Pd5AgSb (space group P4/mmm, tetragonal) by r2SCAN -> D(EF) with spin-orbit interaction 0.41 per eV per atom
MgInSn6 (space group P4/mmm, tetragonal) by r2SCAN -> D(EF) with spin-orbit interaction 0.51 per eV per atom
Ba8NiAgAu2 (space group P2/m, monoclinic) by r2SCAN -> D(EF) with spin-orbit interaction 0.80 per eV per atom
Hf2PtAs (space group P21/m, monoclinic) by r2SCAN -> D(EF) with spin-orbit interaction 0.38 per eV per atom
Y2ScSb2 (space group P4/mbm, tetragonal) by r2SCAN+rVV10 -> D(EF) with spin-orbit interaction 0.55 per eV per atom
Sr3Pt2Sn2 (space group Pbcm, orthorhombic) by r2SCAN -> D(EF) with spin-orbit interaction 0.37 per eV per atom
Ti2Au2Ga (space group Cmmm, orthorhombic) by r2SCAN -> D(EF) with spin-orbit interaction 0.55 per eV per atom
IrCuGe4 (space group I4/mcm, tetragonal) by r2SCAN -> D(EF) with spin-orbit interaction 0.14 per eV per atom